Simulation summary

formula; system; theory; remark; result
(2×1)-reconstructed Si(100) surface with each dimer capped by one OH and one H and all OH on the same side of the row; band of the bend of OH bonded to Si (2 modes per cell) at the reacting site before the step O-H* + MoO2Cl2 → O-MoO2Cl* + HCl, supercell cross-section 1.2 nm²; PBEsol; "not checked against measurements; rough, from few k-points"; IR intensity per cell summed over both in-plane directions 220 km/mol
the gas-phase protolysis ReCl5 + H2O2 → Re(OOH)Cl4 + HCl; -; transition-state theory with Eckart tunneling on PW6B95-D3(BJ)//ωB97X-D3(BJ); "the same calculation in ωB97M-V missed its lab check on rates; strong spin-orbit coupling is left out"; "log10(k_∞/cm³ molecule⁻¹ s⁻¹) at 100 °C -16.9; log10(k_∞/cm³ molecule⁻¹ s⁻¹) at 200 °C -16.4; log10(k_∞/cm³ molecule⁻¹ s⁻¹) at 300 °C -15.9; log10(k_∞/cm³ molecule⁻¹ s⁻¹) at 400 °C -15.6"